formula & symmetry & method & hole effective mass in the heaviest direction [m₀] & splitting between the top two valence bands at the VBM [eV] & minimum interband spacing to the next-higher band over near-edge electron states [eV] & minimum energy spacing between the highest and second-highest valence bands near the band edge [eV] & energy of the lowest opposite-spin conduction state above the conduction band minimum [eV] & absolute VBM offset between spin channels [eV] \\
\hline
TaBiSr$_{2}$O$_{6}$ & P2$_{1}$/c, #14 & r2SCAN & 0.74 & 0.00 & 0.22 & 0.00 & 0.00 & 0.00 \\